According to DFT-r2SCAN, tetragonal Au<sub>2</sub>CaSi<sub>2</sub> in I4/mmm, No. 139 has a lowest optical phonon frequency at Γ (imaginary shown as negative) of 45.60 cm⁻¹. At the DFT-r2SCAN level, orthorhombic ordered SnS<sub>1.5</sub>Se<sub>0.5</sub> in Ima2, No. 46 (-2% isotropic strain within the (001) plane) shows a lowest optical phonon frequency at Γ (imaginary shown as negative) of 58.99 cm⁻¹, an average lattice thermal conductivity at 300 K of 5.803 W m⁻¹ K⁻¹ and an isotropic average of the lattice thermal conductivity tensor at 300 K in the absence of isotopic disorder of 5.894 W m⁻¹ K⁻¹. At the DFT-r2SCAN level, trigonal PtSrSeO<sub>6</sub> in P312, No. 149 shows a lowest optical phonon frequency at Γ (imaginary shown as negative) of 125.0 cm⁻¹, a ⟨ε<sub>∞</sub>⟩ of 4.303, a zero-frequency electronic refractive index (directional average) of 2.074 and a birefringence n<sub>∥</sub> − n<sub>⊥</sub> relative to the optic axis of -0.455. At the DFT (LDA) level, hexagonal GaPdSc in P-6m2, No. 187 shows a lowest optical phonon frequency at Γ (imaginary shown as negative) of 98.09 cm⁻¹. At the DFT-HSE06 level, tetragonal CuCaO<sub>2</sub> in P4/mmm, No. 123 (uniaxial strain ∥ [110]: -1.5%) shows a lowest optical phonon frequency at Γ (imaginary shown as negative) of 160.3 cm⁻¹. According to SevenNet-0 (machine-learned potential), Cr2AlB in P63/mmc (+0.8% uniaxial strain along [11-20]) has a lowest optical phonon frequency at Γ (imaginary shown as negative) of 73.57 cm⁻¹. At the DFT-r2SCAN level, CdZn4S2Te3 in R3m shows a lowest optical phonon frequency at Γ (imaginary shown as negative) of 28.50 cm⁻¹. According to PET-MAD-S 1.6 (machine-learned potential), CdSb2 in P-3m1 has a lowest optical phonon frequency at Γ (imaginary shown as negative) of 78.99 cm⁻¹. According to DFT-r2SCAN, monoclinic Sr<sub>2</sub>SiF<sub>8</sub> in C2/m, No. 12 (uniaxial strain ∥ [001]: +3%, transverse dimensions constant) has a lowest optical phonon frequency at Γ (imaginary shown as negative) of 79.72 cm⁻¹. According to DFT-PBEsol, In3AlP3As in Amm2 has a lowest optical phonon frequency at Γ (imaginary shown as negative) of 49.21 cm⁻¹, an average lattice thermal conductivity at 300 K of 24.57 W m⁻¹ K⁻¹ and an isotropic average of the lattice thermal conductivity tensor at 300 K in the absence of isotopic disorder of 24.65 W m⁻¹ K⁻¹. According to DFT-PBEsol, η-Sn<sub>4</sub>Au in Ccce, No. 68 (uniaxial strain ∥ [100]: -3%) has a lowest optical phonon frequency at Γ (imaginary shown as negative) of 34.30 cm⁻¹. At the PET-MAD-S 1.6 (machine-learned potential) level, MgCdGe2P4 in I-4 shows a lowest optical phonon frequency at Γ (imaginary shown as negative) of 83.31 cm⁻¹, an average lattice thermal conductivity at 300 K of 12.16 W m⁻¹ K⁻¹, a κ<sub>L</sub> perpendicular to c at 300 K of 12.51 W m⁻¹ K⁻¹, a lattice contribution to the c-axis thermal conductivity at 300 K of 11.46 W m⁻¹ K⁻¹ and an isotropic average of the lattice thermal conductivity tensor at 300 K in the absence of isotopic disorder of 12.71 W m⁻¹ K⁻¹.